Calculated properties

Formula, System, Functional, Remark, Result
(10-10) slab in vacuum with 6 cation layers cleaved from bulk wurtzite ZnO (space group P6_3mc), "cell: 2×1, cell area: 34 Å², H2O uptake: 2 per face per cell", r²SCAN+rVV10, not checked against measurements; sensitive to the arrangement of H; the k-mesh can miss a band edge, average ionization potential of the two surfaces 5.82 eV; average electron affinity (EA) of the top and bottom surfaces 4.28 eV; calculated band gap E_g (counting any surface states) 1.5 eV
OH-terminated α-cristobalite SiO2(101) bearing 4.9 single Si–OH groups per square nanometer, "Al atom (in C4H9AlO; bonded to O and C, and to 2 O of the surface) of the adsorbed product of the step O-AlMe(OiPr)* + H → O-Al(OiPr)(CH2)* + H2 (earlier: AlMe2(OiPr) monomer binds at O-H and loses Me as CH4), surface coverage 0.61 nm⁻²", r²SCAN on r²SCAN+rVV10 geometries, the product may have lower forms, ground-state QTAIM charge of Al 2.43 e; atoms-in-molecules (AIM) charge on Al with the core vacancy present and its charge counted 2.79 e; change in adsorbate Bader electron population from the ground state to the core-hole state (overestimates electron transfer) 0.24
"m-HfO2(-111) surface with mixed hydroxylation, 2.3 bridging and 2.3 terminal OH per nm²", "reaction O-H* + AlMe3 → O-AlMe2* + CH4 (first ligand exchange), 1.31 nm² surface cell", r²SCAN+rVV10, -, length of the newly formed Al-O bond in the product 1.82 angstrom
Mo(CO)5(a) → Mo(CO)4(a) + CO(a) on the molybdenum (111) surface, -, RPBE//rev-vdW-DF2, this method puts whole depositions too far uphill, "reaction energy E_rxn, non-interacting separate adsorbates -1.14 eV"